First-principles data

Calculations on ScZrNi4Al2 (No. 187) with HSEsol yield a bulk modulus B0 of 151 GPa.